Computed values

formula; space group; system; theory; calculated band gap [eV]; experimental value
Mg₂Be₆Te₃Se₅; Pm, No. 6; start: r²SCAN; GW (G₀W₀@r²SCAN); 4.2; -
Ac2Zr2O7; Fd-3m; -; HSE06; 5.8; -
K4Cu2Te2S; C2/c; -; HSE06; 2.8; -
Cs₁₈Br₁₉; P1̄, No. 2; -; HSE06; 2.8; -
MgCdP₂S₆; C2, No. 5; -; DD-r²SCANH with spin-orbit coupling; 4.2; -
K3ScBr6; P21/c; -; HSE06; 4.8; -
Ga₈C₃N₄; R3̄m, No. 166; -; HSE06; 0.0; -
B2 VRu; -; -; r²SCAN; 0.0; band gap 0 eV (CsCl type, a metal, no gap)